DFT-r2SCAN predicts that Ho3Cu4Ge4 [Immm] has a bare plasma frequency ω_pl of 3.22 eV, an RMS Fermi velocity of 6.16 ×10⁵ m/s, an interconnect figure of merit ρλ of 30.8 ×10⁻¹⁶ Ω m², a lowest free-carrier plasma energy of 2.55 eV, a maximum plasma energy ħω_p of 3.94 eV and an electrical resistivity times electron mean free path (ρ·λ) for transport along the best axis of 22.2 ×10⁻¹⁶ Ω m².

DFT-r2SCAN gives YTi₂Rh₃ [P4/mmm] a bare plasma frequency ω_pl of 3.04 eV, an RMS Fermi velocity of 3.02 ×10⁵ m/s, an interconnect figure of merit ρλ of 18.5 ×10⁻¹⁶ Ω m², a lowest free-carrier plasma energy of 1.62 eV, a maximum plasma energy ħω_p of 3.54 eV and an electrical resistivity times electron mean free path (ρ·λ) for transport along the best axis of 14.1 ×10⁻¹⁶ Ω m².

DFT-r2SCAN predicts that Rh₁₀GeAs₄ [R3̄m] has a bare plasma frequency ω_pl of 6.06 eV, an RMS Fermi velocity of 7.39 ×10⁵ m/s, an interconnect figure of merit ρλ of 10.1 ×10⁻¹⁶ Ω m², a lowest free-carrier plasma energy of 5.73 eV, a maximum plasma energy ħω_p of 6.22 eV and an electrical resistivity times electron mean free path (ρ·λ) for transport along the best axis of 9.44 ×10⁻¹⁶ Ω m².

DFT-r2SCAN predicts that SrMnRhP2 [I-4m2] has a bare plasma frequency ω_pl of 2.33 eV, an RMS Fermi velocity of 3.16 ×10⁵ m/s, an interconnect figure of merit ρλ of 29.5 ×10⁻¹⁶ Ω m², a lowest free-carrier plasma energy of 1.66 eV, a maximum plasma energy ħω_p of 2.60 eV and an electrical resistivity times electron mean free path (ρ·λ) for transport along the best axis of 23.8 ×10⁻¹⁶ Ω m².

DFT-r2SCAN predicts that La₂Ni₄PdSb₃ [P4̄m2] has a bare plasma frequency ω_pl of 3.02 eV, an RMS Fermi velocity of 3.21 ×10⁵ m/s, an interconnect figure of merit ρλ of 18.9 ×10⁻¹⁶ Ω m², a lowest free-carrier plasma energy of 1.69 eV, a maximum plasma energy ħω_p of 3.50 eV and an electrical resistivity times electron mean free path (ρ·λ) for transport along the best axis of 14.5 ×10⁻¹⁶ Ω m².

DFT-r2SCAN predicts that V₆Fe₇ [R3̄m] has a bare plasma frequency ω_pl of 2.30 eV, an RMS Fermi velocity of 1.74 ×10⁵ m/s, an interconnect figure of merit ρλ of 17.7 ×10⁻¹⁶ Ω m², a lowest free-carrier plasma energy of 2.16 eV, a maximum plasma energy ħω_p of 2.37 eV and an electrical resistivity times electron mean free path (ρ·λ) for transport along the best axis of 17.1 ×10⁻¹⁶ Ω m².

DFT-r2SCAN gives VFe₂Rh₅ [Pbam] a bare plasma frequency ω_pl of 2.95 eV, an RMS Fermi velocity of 3.21 ×10⁵ m/s, an interconnect figure of merit ρλ of 20.3 ×10⁻¹⁶ Ω m², a lowest free-carrier plasma energy of 2.69 eV, a maximum plasma energy ħω_p of 3.16 eV and an electrical resistivity times electron mean free path (ρ·λ) for transport along the best axis of 16.1 ×10⁻¹⁶ Ω m².

DFT-r2SCAN gives BaGa2 [Imma] a bare plasma frequency ω_pl of 2.25 eV, an RMS Fermi velocity of 5.54 ×10⁵ m/s, an interconnect figure of merit ρλ of 56.6 ×10⁻¹⁶ Ω m², a lowest free-carrier plasma energy of 1.86 eV, a maximum plasma energy ħω_p of 2.62 eV and an electrical resistivity times electron mean free path (ρ·λ) for transport along the best axis of 43.0 ×10⁻¹⁶ Ω m².